compound	space group	system	functional	remark	top optical phonon [cm-1]
HfZrPtSe6	P3m1	+1% biaxial strain in the (0001) plane	rVV10	without LO-TO splitting	240
Cu1 Nb3 Ru4	I4/mmm	-1.2% biaxial strain parallel to (001)	r2SCAN	without LO-TO splitting	274
Ba1 Ca3 Te4	P4/mmm	-	r2SCAN	without LO-TO splitting	197
MgGePAs	I212121	-	PET-MAD-S 1.6 (machine-learned potential)	without LO-TO splitting	358